Computed values

r2SCAN+rVV10 run on 180° domain boundary on (21-30) in wurtzite Al0.833Ga0.167N, IDB* with kinks 2.5 u.c. apart, migration step = shift of the existing kinks, one random sample, N = 216 sites (remark: not checked against measurements) finished: DW energy = 315 mJ/m²
r2SCAN+rVV10 run on NiCl2(10-14), top Ni atom (originally bonded to 5 Cl) carrying 1 CH3 (the surface has 1 Cl fewer), lateral cell area of 1.44 nm² (remark: another spin state is close in energy) finished: Bader charge on Ni = 1.01 e, sum of the Bader charges of the ligands = -0.39 e, distance the Ni atom is displaced outwards = 0.06 Å, shortest surface bond of the Ni atom = 2.34 Å, number of bonds anchoring the nickel atom to the surface that remain = 4
r2SCAN + Boltzmann transport with a constant relaxation time run on Cu2 Sb2 Sr1 [No. 129], after r2SCAN structural relaxation (remark: this method missed its lab check on Hall coefficients for a constant mean free path; so anisotropic that a polycrystal's value can lie far from the mean) finished: normal Hall coefficient at 295 K (low field along a, negative for n-type conduction) = 5.79 ×10⁻¹⁰ m³/C, low-field ordinary RH (295 K, H ∥ c) = 1.48 ×10⁻¹⁰ m³/C, ordinary Hall effect (OHE) coefficient averaged over orientations at 295 K (weak field, negative for electrons) = 4.35 ×10⁻¹⁰ m³/C
r2SCAN-D4//ωB97X-D3(BJ) run on the gas-phase dissociative electron attachment e⁻ + Ti(NEtMe)3 → Ti(NEtMe)2 + NEtMe⁻ (remark: not checked against measurements) finished: minimum energy thermochemically required for the reaction at 0 K = 2.82 eV
r2SCAN ΔSCF on r2SCAN+rVV10 geometries run on β-Si3N4(0001) with 6.0 NH2 and 6.0 NH per nm², C atom (in C5H7O2, which has no bond to the surface; bonded to H and 2 C) of reacted acetylacetone (enol) (split into C5H7O2 (with no bond to the surface) and H (on N)), coverage 0.67 per nm² (remark: not checked against measurements; other products may be lower) finished: C 1s binding energy shift relative to C bonded to H and 2 C in gas-phase acetylacetone = -2.49 eV, initial-state part of the C 1s shift (relative to C bonded to H and 2 C in gaseous Hacac) = -1.42 eV, final-state (screening) part of the C 1s shift (relative to C bonded to H and 2 C in gaseous Hacac) = -1.07 eV
PBE0-D3(BJ) run on the gas-phase reaction W(CO)5(PH3) → W(CO)4(PH3) + CO (remark: this method missed its lab check) finished: bond-breaking enthalpy at 298 K = 202.2 kJ mol⁻¹, reaction entropy ΔSr (298 K, 1 bar) = 168 J/(mol K)
ωB97M-V//ωB97X-D3(BJ) run on the gas-phase dissociative ionization e⁻ + nBuNH2 → CH3CH2CH2CH2NH⁺ (rearranged) + H + 2 e⁻, parent molecule: butylamine finished: minimum energy thermochemically required for the reaction at 0 K = 9.30 eV
LDA on r2SCAN+rVV10 geometries run on freestanding (001)-oriented nonpolar Pbcn HfO2 thin film with a thickness of 6 cation layers, indices for (a, b, c) = (4.9, 5.7, 5.2) Å, 1 H2O(ads) per 28 Å² on each side (remark: the same calculation in r2SCAN+rVV10 missed its lab check) finished: E_surf (mean of both faces, relative to the crystal and free H2O at 0 K) = 0.65 J/m², integral adsorption energy per H2O, starting from the uncovered film (negative for exothermic uptake) = -2.125 eV
hybrid DFT (HSE06) run on V on W (substitutional) in a freestanding 2H-WTe2 monolayer (remark: such sites, shapes and spins missed their lab check) finished: dNN(V–Te), q = -1 = 2.68 Å, q_Bader(V), charge state -1 = 1.07 e
r2SCAN on HSE06 geometries run on wurtzite GaN [P63mc], Cu on Ga's site, charge +1, spin 3/2, about C3v symmetry, nucleus: Ga with 4 N at 1.94 to 1.96 Å, 5.2 Å from the atom with the most spin (remark: the isotropic part lacks core polarization; in a test radical the isotropic part was over 25% off the all-electron value) finished: isotropic hyperfine parameter a(⁶⁹Ga) = -4.16 MHz, anisotropic part (A∥ − a_iso)/2 of the ⁶⁹Ga hyperfine interaction = -0.08 MHz
DFT (r2SCAN) run on amorphous InGaZnO4 of low density (5.24 g/cm³), In atom (neighbours O at 2.14, 2.16, 2.19, 2.22, 2.23 and 2.36 Å; nearest metal Ga at 3.00 Å; 4.99 Å from the defect) at an O vacancy (charge +1; the missing O was bonded to 1 In and 2 Zn; nearest metals Zn at 2.1 Å, Zn at 2.2 Å, In at 2.2 Å, Zn at 3.5 Å and In at 5.0 Å) (remark: not checked against measurements; a learned potential made the glass; this method's Ga and In couplings were 30 to 70% too small in two measured radicals; the isotropic part lacks core polarization; this form is never the stable one in HSE06) finished: A_iso(¹¹⁵In) = 312 MHz, weakest principal hyperfine coupling to the indium-115 nucleus = 307 MHz, ¹¹⁵In hyperfine coupling tensor principal component (intermediate in magnitude) = 308 MHz, ¹¹⁵In hyperfine interaction along the principal axis of strongest coupling = 320 MHz
harmonic transition-state theory on r2SCAN+rVV10//rev-vdW-DF2 run on decomposition of surface-bound N2H4 to surface-bound NH2NH and hydrogen adatom on Mo(321) (remark: the same calculation in rev-vdW-DF2 missed its lab check on barriers) finished: log10 of the forward rate constant in s⁻¹ at 200 °C = 7.8, log10 of the forward rate constant in s⁻¹ at 300 °C = 8.7, log10 of the forward rate constant in s⁻¹ at 400 °C = 9.3, 300 °C reverse rate constant per site at unit coverages, log10(k/s⁻¹) = -2.9, log₁₀ of the surface reaction probability per collision from the gas phase at 300 °C = 0.0
r2SCAN+rVV10 on r2SCAN geometries run on single interstitial Ga atom in a-AlN, EF at midgap (remark: not checked against measurements; a learned potential made the glass) finished: energetically favoured charge state = 1 e
HSE06 ΔSCF run on amorphous InGaZnO4 capped with amorphous Al2O3, Zn atom (bonded to 4 O at 1.93 to 2.09 Å; 2.1 Å from the defect's centre; 6.8 Å into the amorphous InGaZnO4 from the interface) at an O vacancy (charge +2; 6.4 Å into the amorphous InGaZnO4 from the interface) in a stack (remark: atoms' shifts narrowly missed their lab check; one small model of the interface; includes a wider rearrangement of the stack; atoms move off their sites; the defect has rebonded away from its first site) finished: ΔBE(Zn 2p) vs. the interior mean of defect-free amorphous InGaZnO4 = 0.45 eV
r2SCAN+rVV10 run on Ag/TiN(111) (Ti-terminated, clean), single adatom (remark: this method missed its lab check on metal adatoms; the slab's magnetism may be an artefact) finished: adatom adsorption energy, E_ads = E(slab+atom) − E(slab) − E(atom) = -3.228 eV
r2SCAN+rVV10 run on non-crystalline SiBCN with 8 atom % H (represented by Si28B24N54C8H10), reaction B-N + H2 → B-H + H-N of one molecule with one B-N bond, at one 1.4 Å bond picked as typical, with the attacked B bonded to 2 N and 1 C, and the leaving N to 1 H, 1 B and 1 Si at angles of 120° and 123° to the bond, at the transition state (remark: the glass is a bond-switching model; the attacked bond doesn't fully break) finished: Bader charge on the attacked B atom = 2.12 e, net atomic charge of the leaving N from Bader analysis = -1.82 e, AIM charge on the attacking hydrogen atom from the reactant molecule = -0.46 e, net atomic charge of the transferred H from Bader analysis = 0.35 e